Calculated properties

r²SCAN+rVV10 predicts that C16H12Br2N4Zn (space group P-1) has an E_form of -0.06 eV atom⁻¹.

r²SCAN+rVV10 predicts that triclinic C12H10N2S6 (space group P-1) has an E_form of 0.14 eV atom⁻¹.

DFT (r2SCAN) predicts that Mn3Pd12Al (space group P4/mmm) has an E_form of -0.42 eV atom⁻¹.

r²SCAN+rVV10 predicts that orthorhombic Cs1 Gd1 Mn1 S3 (space group Cmcm) has an E_form of -1.81 eV atom⁻¹.

DFT (r2SCAN) gives tetragonal In1 La3 (space group I4/mmm) an E_form of -0.37 eV atom⁻¹.

DFT (r2SCAN) predicts that tetragonal B2 Nb2 Ta1 (space group P4/mbm) has an E_form of -0.73 eV atom⁻¹.

DFT (r2SCAN) gives hexagonal Ca7 Pd3 (space group P63mc) an E_form of -0.48 eV atom⁻¹.

r²SCAN+rVV10 gives tetragonal Ga1 Sb4 Sr4 (space group P42/nmc) an E_form of -1.04 eV atom⁻¹.

DFT (r2SCAN) predicts that orthorhombic Al9 Ca2 Ni3 (space group Cmcm) has an E_form of -0.50 eV atom⁻¹.

r²SCAN+rVV10 gives triclinic AgC3N2H6S (space group P-1) an E_form of -0.08 eV atom⁻¹.

DFT (r2SCAN) predicts that orthorhombic Ca2SiS4 (calcium thiosilicate) (space group Ama2) has an E_form of -1.73 eV atom⁻¹.

DFT (r2SCAN) gives monoclinic Ag1 Au1 Ba5 (space group P21/m) an E_form of -0.29 eV atom⁻¹.

r²SCAN+rVV10 predicts that rhombohedral Br6 Ga2 Ra1 (space group R3) has an E_form of -1.36 eV atom⁻¹.

r²SCAN+rVV10 predicts that rhombohedral Br8 Cs6 Zn1 (space group R-3) has an E_form of -1.79 eV atom⁻¹.

r²SCAN+rVV10 predicts that K2PmSmS4 (space group P2/m) has an E_form of -2.17 eV atom⁻¹.

DFT (r2SCAN) predicts that hexagonal Co1 Pb3 Zr5 (space group P63/mcm) has an E_form of -0.38 eV atom⁻¹.

DFT (r2SCAN) gives orthorhombic Eu1 Ge1 S4 Zn1 (space group Fddd) an E_form of -1.12 eV atom⁻¹.

DFT (r2SCAN) predicts that HfNb4Mo5 (space group P4/mmm) has an E_form of -0.09 eV atom⁻¹.

DFT (r2SCAN) predicts that monoclinic Cu1 S2 Se3 Y6 (space group C2/m) has an E_form of -1.84 eV atom⁻¹.

r²SCAN+rVV10 gives monoclinic Ce2 Na3 Se6 V1 (space group C2/m) an E_form of -1.65 eV atom⁻¹.

DFT (r2SCAN) gives Ba2(BO3)Cl (space group P-3m1) an E_form of -3.05 eV atom⁻¹.

r²SCAN+rVV10 gives triclinic C12H7FO3 (space group P-1) an E_form of -0.31 eV atom⁻¹.

r²SCAN+U gives monoclinic Cu1 F2 Mo1 O3 (space group P21/m) an E_form of -1.91 eV atom⁻¹.

r²SCAN+rVV10 predicts that triclinic As1 Au1 Se4 (space group P-1) has an E_form of 0.03 eV atom⁻¹.

r²SCAN+rVV10 gives C15H13Cl2N3O5Pt (space group P-1) an E_form of -0.15 eV atom⁻¹.

DFT (r2SCAN) gives La2AgGa7 (space group P4mm) an E_form of -0.56 eV atom⁻¹.

r²SCAN+U gives CuCrSbO6 (space group P42nm) an E_form of -1.44 eV atom⁻¹.

DFT (r2SCAN) gives NbCrPd6 (space group P4/mmm) an E_form of -0.33 eV atom⁻¹.

r²SCAN+rVV10 gives GaSn5Te6 (space group C2/m) an E_form of -0.26 eV atom⁻¹.

DFT (r2SCAN) gives Y4ZrIr5 (space group P4/mmm) an E_form of -0.88 eV atom⁻¹.

r²SCAN+rVV10 predicts that La3Sb3N (space group C2/m) has an E_form of -1.32 eV atom⁻¹.

r²SCAN+rVV10 predicts that K2TbYTe4 (space group P2/m) has an E_form of -1.67 eV atom⁻¹.